DFT results

r²SCAN gives Y2AuSi2 (C2/m) a Fermi-level density of states g(EF) in the presence of SOC of 0.55 per eV per atom.
r²SCAN gives Mg8NiSn2 (No. 71) an elastic modulus c11 of 93.7 GPa, an elastic modulus c12 of 36.9 GPa, an elastic modulus c13 of 29.5 GPa, an elastic modulus c22 of 64.6 GPa, an elastic modulus c23 of 37.5 GPa and an elastic modulus c33 of 76.2 GPa.
r²SCAN predicts that BaInSr2 (No. 99) has a ρλ product along the least favorable axis of 780 ×10⁻¹⁶ Ω m².
r²SCAN predicts that Mo12PtSi3 (No. 47) has a computed bandgap energy of 0.00 eV.
r²SCAN predicts that Ir4MnSi3Y2 (No. 115) has a mean Y Bader volume of 14.4 Å3, a mean Mn Bader volume of 11.3 Å3, a mean Ir Bader volume of 23.7 Å3 and a mean Si Bader volume of 11.0 Å3.
r²SCAN+U predicts that FeO6SbSn (No. 102) has an iron electric field gradient (Vzz) of 2.75 ×10²¹ V/m², an EFG asymmetry (Fe) of 0.17, a tin electric field gradient (Vzz) of 5.04 ×10²¹ V/m², an EFG asymmetry (Sn) of 0.79, an antimony electric field gradient (Vzz) of -4.66 ×10²¹ V/m² and an EFG asymmetry (Sb) of 0.43.
r²SCAN+U+rVV10 predicts that Fr3Mn2Br8 (R-3m) has a formation energy per atom of -1.48 eV per atom.
r²SCAN predicts that PPd8Te2 (No. 12) has a Te 5p orbital occupancy per atom of 4.0 and a centre of gravity of the occupied Te 5p states with respect to the Fermi energy of -5.08 eV.